DFT results

| compound | symmetry | system | method | remark | result |
|---|---|---|---|---|---|
| wurtzite-structure AlN containing 4.17 at.% calcium and 4.17 at.% tin relative to total cations | - | stress-free, one quasi-random Al44Ca2Sn2N48 cell | r2SCAN+rVV10 | - | crystal density 3.492 g/cm^3; effective polar phonon frequency normal to the c axis 649 cm-1; effective IR-active phonon frequency for E ∥ c 587 cm-1 |
| germanium-substituted P21/c ZrO2 (6.25% of cation sites) with the dopants filling adjacent cation planes in turn, the planes stacked along the polar phase's b axis | - | stress-free, Zr30Ge2O64 cell | r2SCAN+rVV10 | - | crystal density 5.795 g/cm^3; effective polar vibrational mode frequency 350 cm-1 |
| monoclinic (P21/c) HfO2 with Si on 3.12% of the cation sites and Ti on 3.12% of the cation sites | - | stress-free, one quasi-random Hf30SiTiO64 cell | r2SCAN+rVV10 | - | crystal density 9.844 g/cm^3; effective polar vibrational mode frequency 343 cm-1 |
| La-substituted polar orthorhombic Hf0.5Zr0.5O2 with La on 12.5% of cation sites and 3.12% of the O sites vacant to compensate it | - | (001) film at +2% biaxial strain, one quasi-random Hf14Zr14La4O62 cell | r2SCAN+rVV10 | the polar phase is strongly distorted | crystal density 7.713 g/cm^3; effective polar vibrational mode frequency 256 cm-1 |
| RhAl | #221 | randomly placed interstitial N atoms, 11.8 per 100 lattice sites | DFT (PBEsol) | a cell changed shape, which a film might not allow; not fully relaxed | crystal density 7.79 g/cm^3; ΔV/V_0 vs. the defect-free crystal with equal site count (uncertainty ≥ 0.5 percentage points) 8.3 % |
| Al3Ti | #139 | antisite disorder, D022 structure, long-range order parameter 0.00, where 1 is ordered and 0 random | DFT (PBEsol) | a cell changed shape, which a film might not allow | crystal density 3.34 g/cm^3; ΔV/V_0 vs. the defect-free crystal with equal site count (uncertainty ≥ 0.5 percentage points) 2.9 % |
| Hf0.5Zr0.5O2 with the monoclinic P21/c crystal structure | - | clamped to the polar phase's (111) plane at +3% biaxial strain, in its own lowest orientation, one quasi-random Hf16Zr16O64 cell | r2SCAN+rVV10 | - | crystal density 8.155 g/cm^3; effective polar vibrational mode frequency 336 cm-1 |
| wurtzite GaN alloyed with Y at 16.7% of the cation sites | - | (0001) film at -3% biaxial strain, one quasi-random Ga40Y8N48 cell | r2SCAN+rVV10 | - | crystal density 6.114 g/cm^3; effective polar phonon frequency normal to the c axis 539 cm-1; effective IR-active phonon frequency for E ∥ c 505 cm-1 |
| Hf0.5Zr0.5O2 (polar orthorhombic, Pca2_1) co-doped with Al on 3.12% and Ga on 3.12% of cation sites, with charge-compensating vacancies on 1.56% of the O sublattice | - | stress-free, one quasi-random Hf15Zr15AlGaO63 cell | r2SCAN+rVV10 | - | crystal density 8.031 g/cm^3; effective polar vibrational mode frequency 290 cm-1 |
| wurtzite-structure AlN containing 16.7 at.% gallium and 16.7 at.% lutetium relative to total cations | - | stress-free, one quasi-random Al32Ga8Lu8N48 cell | r2SCAN+rVV10 | - | crystal density 5.296 g/cm^3; effective polar phonon frequency normal to the c axis 604 cm-1; effective IR-active phonon frequency for E ∥ c 536 cm-1 |
| wz-Al0.75Sc0.25N with Hf and compensating vacancies on 18.8% and 6.25% of the cation lattice sites, respectively | - | stress-free, one quasi-random Al24Sc12Hf9N48 cell | r2SCAN+rVV10 | - | crystal density 5.112 g/cm^3; effective polar phonon frequency normal to the c axis 581 cm-1; effective IR-active phonon frequency for E ∥ c 300 cm-1 |
| polar orthorhombic (Pca21) Hf0.5Zr0.5O2 with Y on 18.8% of the cation sites and compensating vacancies on 4.69% of the O sites | - | stress-free, one quasi-random Hf13Zr13Y6O61 cell | r2SCAN+rVV10 | the polar phase is strongly distorted; a more distorted form of the stress-free polar phase is lower | crystal density 7.564 g/cm^3; effective polar vibrational mode frequency 272 cm-1 |